Simulation summary

According to DFT (r2SCAN), Ag at the coincidence interface of Cu(111) with Ti(0001) (most stable site, one solute atom per 0.66 nm², matched at 4:3 surface cells, rotated by 30°, Ti strained by -0.6% and -0.6%) (remark: an idealized interface, with no sites tried inside the Ti) has a nearest Cu neighbor distance of the Ag solute of 2.50 Å, a nearest Ti neighbor distance of the Ag solute of 2.58 Å, a μ_Hirshfeld(Ag solute) of 0.00 μ_B and an atomic volume of the Ag solute (Voronoi) of 13.5 Å^3.
According to r2SCAN-D4//ωB97X-D3(BJ), gaseous Si2HCl5 (name: pentachlorodisilane) (remark: this method's mean absolute error is over its lab check's limit) has an ionization energy without geometry relaxation of 9.98 eV and an adiabatic electron affinity (AEA) of 1.23 eV.
According to DFT-PBEsol, the band of the rock of CH3 bonded to C (mixed with the rock of CH3 bonded to N; rock of CH2 bonded to C and N; the 2nd highest in wavenumber of 4 such; 3 modes per cell) at the reacting site after the step Hf(NEtMe)4 → Hf(NEtMe)3* + NEtMe* on bare β-Si3N4(0001) (1.5 nm² cell) (remark: not checked against measurements; the product may have lower forms) has a per-cell infrared absorption intensity for light polarized normal to the surface of 1.9 km/mol.
At the B2GP-PLYP-D3(BJ)//ωB97X-D3(BJ) level, gaseous AsI3 (name: arsenic triiodide) (remark: not checked against measurements) shows an adiabatic ionization potential of 8.85 eV and an adiabatic electron affinity (AEA) of 2.19 eV.
At the rev-vdW-DF2 level, the transition-state structure for C diffusing into CoSi(100) (Co/Si termination) (C coverage 1.3 atoms/nm², between the most stable surface site and the most stable subsurface site up to 2.15 Å deep) shows a maximum host-atom displacement Δr_max of 0.79 Å and a host-lattice distortion energy E_dist of 1.43 eV.
At the ωB97M-V//ωB97X-D3(BJ) level, gaseous B(allyl)Me (name: (allyl)(methyl)boron) (remark: not checked against measurements) shows an adiabatic electron affinity (AEA) of 1.12 eV.
At the DD-PBE0 on r2SCAN geometries level, an interstitial Zn solute atom in hydrogenated amorphous silicon carbonitride SiCN:H (39% H) (net charge +2, Fermi energy at midgap, cell average over ground-state sites) (remark: not checked against measurements; the glass is a bond-switching model; the glass settled further in some cells) shows an E_sol (ref. free Zn atom) of 1.58 eV.
According to B2GP-PLYP-D3(BJ)//ωB97X-D3(BJ), Cl atom loss from gaseous NiCl2 to form NiCl (remark: not checked against measurements; spin-contaminated; an electronic state is unsure) has a bond dissociation energy at 0 K of 4.28 eV.
According to PBE0-D3(BJ)//ωB97X-D3(BJ), the gas-phase ion-pair formation e⁻ + BCl2(NMe2) → BCl(NMe2)⁺ + Cl⁻ + e⁻ (remark: not checked against measurements) has a 0 K thermochemical limit for the reaction of 8.05 eV.
According to DFT (r2SCAN), wurtzite GaN with 25% Mg and 25% Hf on the cation sublattice (σ = 0, Ga24Mg12Hf12N48 SQS (one configuration), homogeneous P reversal, wurtzite → h-BN-like → inverted wurtzite) (remark: not checked against measurements) has a ferroelectric switching barrier of 126.7 meV per formula unit, a total energy change on polarization reversal with the dopant configuration frozen of -1.0 meV per formula unit and a ferroelectric polarization P_s along c, half of the total reversal 2P_s of 110.0 μC cm⁻².
At the PBEsol on r2SCAN+rVV10 geometries level, an unsupported (100) nanosheet comprising 8 cationic layers of t-Hf0.5Zr0.5O2 (P42/nmc) (indices defined for lattice constants 3.6, 3.6, 5.2 Å, hafnium and zirconium occupying alternate planes, double-sided adsorption with 4 H2O per side in a 37 Å² cell) (remark: the same calculation in r2SCAN+rVV10 missed its lab check) shows a surface energy γ (mean of both faces, relative to the crystal and free H2O at 0 K) of -0.58 J/m².
At the B2GP-PLYP-D3(BJ)//ωB97X-D3(BJ) level, dissociative electron ionisation of an isolated Zr(O)H molecule into ZrH⁺, atomic oxygen and 2 outgoing electrons (remark: not checked against measurements) shows a 0 K thermochemical limit for the reaction of 14.67 eV.
At the rev-vdW-DF2 level, Al(CH3CH(CH2)CH3)3Cl(ads) on aluminum/scandium-terminated Al3Sc(111) (remark: this method missed its lab check) shows a formation energy relative to Al(s), CH4(g), HCl(g) and H2(g) of 4.91 eV.
At the rev-vdW-DF2 level, the CH3C(O)NCH2* + O* → CH3C(O)NCH* + OH* step on the (10-15) surface of Ru (remark: this method missed its lab check) shows an E_TS − E_IS, with the reactants adsorbed separately as the initial state of 1.48 eV.
At the LAK ΔSCF on r2SCAN geometries level, an O atom (bonded to 1 Hf at 2.06 Å and 3 Ti at 2.12 to 2.19 Å; 1.2 Å outside the electrode's outer plane) in a stack of monoclinic HfO2(001) sandwiched between TiN(111) electrodes (remark: atoms' shifts narrowly missed their lab check; one small model of the interface; the shift's zero is unsure by a few tenths of an eV) shows an O 1s XPS chemical shift referenced to the average binding energy of sites 3 to 5.5 Å from the metal in monoclinic HfO2(001) of -0.13 eV.
According to RPBE//r2SCAN+rVV10, the reaction Ge (adatom) + Al (top layer) → Ge (top layer) + Al (adatom) (incorporation of an adatom) on clean AlN (11-20) (1.07 nm² surface cell) (remark: not checked against measurements) has an incorporation energy ΔE (exothermic negative) of 1.15 eV.
At the PBE0-D3(BJ)/SMD//B3LYP-D4 level, the aqueous cleavage of the Si-O bond of Si(OSiH3)2(SiH3)-OSiH3 (a cluster model of silicon's native oxide) by acid hydrolysis with H3O⁺ (3 further explicit waters, etchant at 1 mol/L, associative path) (remark: this method missed its lab check; in ωB97M-V/SMD it lies below a neighboring minimum, so is no barrier from that side; probably too high, as the hydronium must stay beside the bond) shows a Gibbs energy of activation for TS1 measured from the separated reactants (Si-O formation and H transfer, 25 °C) of 91.9 kJ mol⁻¹.
According to PBEsol on HSE06 geometries, the model's 2 N atoms bonded to three Ga and one H in the GaN in a stack of GaN(1-100)–Si3N4 interface structure (remark: atoms' shifts narrowly missed their lab check; one small model of the interface) has an average N 1s binding-energy shift in the initial-state approximation, referenced to the mean of the nitrogen atoms inside the GaN of -0.02 eV, a lowest initial-state N 1s BE shift with respect to the average line position in the GaN interior of -0.07 eV and a highest initial-state N 1s core-level shift with respect to the mean in the GaN interior of 0.03 eV.
At the rev-vdW-DF2 with HSE06 band edges level, iron replacing aluminum (Fe_Al) in aluminum nitride (chemical potentials referenced to the elemental phases) (remark: not checked against measurements) shows a formation energy with the Fermi level at midgap of 4.00 eV and a most stable charge state with the Fermi level at midgap of 0.00 e.
At the detailed balance with unit sticking on r2SCAN+rVV10//rev-vdW-DF2 level, N2 adsorbed on Ni-terminated δ-Ni2Si(100) (axes b < a < c) (remark: the same calculation in rev-vdW-DF2 missed its lab check on binding energies) shows a base-10 logarithm of the desorption rate constant in s⁻¹ at 200 °C of 4.8, a base-10 logarithm of the desorption rate constant in s⁻¹ at 300 °C of 6.6 and a base-10 logarithm of the desorption rate constant in s⁻¹ at 400 °C of 7.8.
At the RPBE level, a single Ti adatom at an A step (with a square microfacet) of Ni(111) (remark: the same calculation in r2SCAN+rVV10 missed its lab check on barriers) shows an activation energy for adatom hopping on the upper terrace of 0.105 eV, an E_a for hopping along the step foot of 0.294 eV, an energy barrier for an adatom at the upper step edge to hop down to the lower terrace of 0.774 eV, an Ehrlich–Schwoebel barrier for hopping (step-descent saddle energy minus terrace saddle energy) of 0.887 eV, a descent saddle-point energy for the exchange mechanism, relative to the upper-edge adsorption site of 0.147 eV and an Ehrlich–Schwoebel barrier for exchange (step-descent saddle energy minus terrace saddle energy) of 0.260 eV.
According to optB88-vdW//rev-vdW-DF2, decomposition of surface-bound SiN to N* and Si* on Si-terminated TaSi2 (10-12) (remark: not checked against measurements; the surface itself rearranges) has a reaction energy with each species adsorbed separately of 0.23 eV.
According to PBE0-D3(BJ)//ωB97X-D3(BJ), the dissociative (e,2e) reaction of gas-phase GeF3Cl leading to neutral GeF2Cl and the F⁺ ion (remark: not checked against measurements) has a 0 K thermochemical limit for the reaction of 22.47 eV.
According to rev-vdW-DF2, Mo(NH2)(OH) adsorbed on Mo/N-terminated β-Mo2N(001) (remark: the program warned about an electronic state) has a shortest Mo(adsorbate)–Mo(surface) bond length of 2.29 Å, a shortest interfacial N–Mo bond, adsorbate N to surface Mo of 2.17 Å, a shortest interfacial O–Mo bond, adsorbate O to surface Mo of 2.15 Å, a length of the Mo–N bond in the adsorbed state of 2.09 Å, a length of the N–H bond in the adsorbed state of 1.03 Å and a length of the Mo–O bond in the adsorbed state of 2.05 Å.
At the r2SCAN molecular dynamics level, a recoiling O atom in silica (alpha-quartz lattice, 180-atom simulation box at 0 K, single 22.6 eV recoil event along [-0.02 0.02 0.01 -1] from a site 2-fold coordinated by Si, 43° off head-on with a bonded neighbor, Si atom 1.2 Å along and 1.1 Å off the launch line) shows a PKA displacement magnitude Δr(t = 2.73 fs) of 0.44 Å, a PKA displacement magnitude Δr(t = 4.1 fs) of 0.64 Å, a PKA displacement magnitude Δr(t = 5.55 fs) of 0.83 Å, a PKA displacement magnitude Δr(t = 8.76 fs) of 1.23 Å, a PKA displacement magnitude Δr(t = 12.19 fs) of 1.61 Å and a PKA displacement magnitude Δr(t = 19.08 fs) of 2.26 Å.
At the DFT (r2SCAN) level, the F_O defect in melt-quenched amorphous InGaZnO4 (quench rate: 270 K/ps) (charge -1, as a fluoride ion, with two electrons trapped near it, with F bonded to Ga at 1.94 Å, In at 2.14 Å) (remark: a learned potential made the glass; in a larger cell the conduction band may take its electrons) shows a wavenumber of the highest harmonic normal mode of the defect in a frozen host of 418 1/cm and a net atomic charge of that F from Bader analysis of -0.79 e.
According to hybrid DFT (HSE06), the oxygen vacancy (V_O) in disilicon dinitride oxide (space group Cmc2_1) (charge +1, spin 1/2, about Cs symmetry, nucleus: N with 3 Si at 1.70 to 1.75 Å, 1.7 Å from the atom with the most spin, mean of 2 alike) (remark: this charge is never the stable one) has a p contribution to the site's PAW-sphere spin magnetisation of 0.033 electrons.
At the transition-state theory on r2SCAN+rVV10 level, the reaction Cl* + H* → HCl(g) (recombinative desorption) at the two atoms of one dimer (Si-Cl and Si-H) on H-terminated Si(001)-(2×1) apart from the reaction site, with one C atom in the nearest equivalent top-layer site not bonded to the reaction site (2.36 nm² surface cell) (remark: this method missed its lab check on barriers; the products lie above the transition state; the saddle may be that of another motion) shows a log10[k(400 °C)/s⁻¹] of -6.9, a log10[k(600 °C)/s⁻¹] of -2.1, a log10[k(800 °C)/s⁻¹] of 0.9 and a log10[k(1000 °C)/s⁻¹] of 2.9.
At the RPBE level, GB diffusion of Zn in the Σ5 (210)[001] symmetric tilt GB of fcc Cu (remark: the same calculation in r2SCAN missed its lab check) shows a segregation energy relative to the most stable site in bulk Cu (negative = favourable) of -0.15 eV.
At the DFT (r2SCAN) level, Ti at the Σ19 (116)[1-10] symmetric tilt grain boundary in bcc Mo (optimal segregation site, A = 0.61 nm² per solute atom) shows a nearest Mo neighbor distance of the Ti solute of 2.61 Å, a Bader charge of the Ti solute of 1.26 e and an atomic volume of the Ti solute (Voronoi) of 20.2 Å^3.
According to HSE06 on r2SCAN geometries, an O atom (bonded to 1 In, 1 Ga and 2 Zn; 2.99 Å from the defect) at an O vacancy holding one H (charge +1; as H on metal; the missing O was bonded to 1 In, 1 Ga and 2 Zn; nearest metals Ga at 1.9 Å, Zn at 2.0 Å, Zn at 2.4 Å, In at 2.8 Å and Zn at 3.6 Å) in a-InGaZnO (In:Ga:Zn = 1:3:6) (remark: such values missed their lab check; a learned potential made the glass) has a ¹⁷O quadrupolar coupling constant C_Q of -2.20 MHz.
According to hybrid DFT (HSE06), oxygen vacancy in amorphous mixed In–Zn oxide, metal ratio In:Zn = 2:1 (mean of 3 O sites, each with 1 In + 3 Zn nearest neighbours) (remark: a learned potential made the glass; not checked against measurements) has a lowest single-step vacancy migration energy, charge state +2 of 0.73 eV.